r²SCAN run on Lu2Ge2O7 in P41212 (remark: without LO-TO splitting) finished: highest phonon wavenumber at q = 0 (without LO–TO splitting) = 902 cm^-1